With rev-vdW-DF2, we obtain for the OC(O)CHC(O)O adsorbate on Pt(111) a shortest bond from adsorbate O to surface Pt of 2.03 Å, a shortest bond from adsorbate C to surface Pt of 2.12 Å, a longest O-C bond length within the adsorbate of 1.32 Å, a longest C-C bond length within the adsorbate of 1.52 Å and a C-H bond length within the adsorbate of 1.10 Å.
Calculations on Ni(dmap) adsorbed on Ni-terminated δ-Ni2Si(100) (axes b < a < c) (dmap: 1-dimethylamino-2-propoxide) with optB88-vdW//rev-vdW-DF2 (remark: the same calculation in rev-vdW-DF2 missed its lab check) yield a formation energy (against Ni(s), CH4(g), H2O(g), NH3(g) and H2(g)) of 2.53 eV.
With rev-vdW-DF2//r2SCAN+rVV10, we obtain for the reaction Hf(OtBu)4 → Hf(OtBu)3* + OtBu* (Hf(OtBu)4 = tetrakis(tert-butoxo)hafnium) at a full inhibitor layer of pyridine (bound by pyridine → pyridine*; 2.5 per nm²), less one molecule per cell, on bare Ru(0001) surface (1.57 nm² surface unit cell) (remark: not checked against measurements; from a constrained structure, not a true saddle) a transition-state energy (relative to the separated reactants) of 0.17 eV, an activation barrier (from the adsorbed state) of 0.89 eV and a shift of the transition-state energy by the inhibitor (inhibited less uninhibited surface, each at its best site) of 1.83 eV.
Calculations on dissociative electron ionisation of an isolated GeH$_{2}$FCl molecule giving neutral GeH$_{2}$Cl, F⁺ and 2 outgoing electrons with ωB97M-V//ωB97X-D3(BJ) (remark: not checked against measurements) yield a thermochemical threshold energy at 0 K of 22.78 eV.
With ωB97M-V//ωB97X-D3(BJ), we obtain for the gas-phase ion-pair formation e⁻ + Ru(allyl)I(CO)2 → Ru(allyl)I(CO)⁻ + CO⁺ + e⁻ (remark: not checked against measurements) a thermochemical threshold energy at 0 K of 13.47 eV.
Calculations on the reaction Ti(C6H6)2* → Ti(cyclo[CCHCHCHCHCH])(C6H6)* + H* on Si-terminated C49-TiSi2(021) (axes a < c < b) with harmonic transition-state theory on RPBE//rev-vdW-DF2 (remark: the reactant is unbound in this method, so this means little) yield a log10 of the forward rate constant in s⁻¹ (200 °C) of 1.1, a log10 of the forward rate constant in s⁻¹ (300 °C) of 3.0 and a log10 of the forward rate constant in s⁻¹ (400 °C) of 4.3.
With LC-ωPBE-D3(BJ)/SMD//B3LYP-D4, we obtain for splitting of Si(CH$_{3}$)(OH)$_{2}$–OSi(OH)$_{3}$ (a cluster mimicking low-k organosilica) at the Si–O bond by HF$_{2}$⁻ under aqueous conditions (3 extra explicit H2O, [etchant] = 1 M, associative pathway) (remark: this method missed its lab check) a Gibbs energy barrier at 25 °C (largest rise from the reactants or any minimum reached first) of 54.0 kJ/mol and a log10 of the Eyring rate per bond in s⁻¹ (25 °C, 1 mol/L of etchant) of 3.3.
With r2SCAN+rVV10, we obtain for pivalic acid adsorbed on a-HfO$_{2}$ (6.7 OH/nm²) (1.19 nm² surface unit cell) (remark: one patch of a glass that a learned potential made) a change in the cell's dipole moment on adsorption (positive if its positive end points outward) of 0.18 e Å, a zero-point correction to the adsorption energy of 0.02 eV and a harmonic entropy of adsorption (250 °C, 1 bar) of -192 J/(mol K).
With LAK on r2SCAN geometries, we obtain for an In atom (bonded to 6 O; 3.98 Å from the defect) at an O vacancy (charge +2; the missing O was bonded to 2 In and 1 Ga; nearest metals In at 2.1 Å, Ga at 2.5 Å, In at 2.6 Å, In at 3.2 Å and In at 3.3 Å) in amorphous indium-gallium oxide (1:1 In:Ga) (remark: such values missed their lab check, which had only other elements; a learned potential made the glass; includes a lasting rearrangement of the glass) a quadrupole coupling C_Q of ¹¹⁵In of 108 MHz.
With PBEsol on HSE06 geometries, we obtain for the C-H pair (C$_{Al}$–H$_{i}$) in sapphire (Al$_{2}$O$_{3}$) (charge -1, spin 1/2, about C1 symmetry, nucleus: O with 1 C at 1.42 Å and 3 Al at 1.93 to 2.02 Å, 1.42 Å from the atom with the most spin) (remark: this charge is never the stable one) an isotropic ¹⁷O hyperfine coupling a of -21.5 MHz, an axial ¹⁷O hyperfine coupling b (A∥ = a + 2b) of -11.1 MHz, a quadrupole coupling eQVzz/h of ¹⁷O of -7.35 MHz and a net spin on the atom (in its Voronoi cell) of 0.063 electrons.
With RPBE, we obtain for N$_{2}$(ads) on bare cubic-phase TaN(100), distorted (adsorbed without dissociation, 0.65/nm²) (remark: the same calculation in r2SCAN+rVV10 missed its lab check; the thin slab distorts; the surface is metastable, as it has a lower form) an adsorption energy (negative if bound) of 0.07 eV.
With HSE06-D3(BJ)//r2SCAN+rVV10, we obtain for the reaction O-H* + AlMe2(OiPr) → O-AlMe(OiPr)* + CH4 (first ligand exchange) on amorphous Ta2O5 with 4.7 OH per nm² (1.27 nm² cell) (remark: r2SCAN+rVV10 missed its lab check on barriers; one patch of a glass that a learned potential made; the saddle covers only part of the step) an activation barrier (from the adsorbed state) of 0.69 eV, a transition-state energy (relative to the separated reactants) of -1.88 eV and a reverse barrier (from the adsorbed products) of 1.88 eV.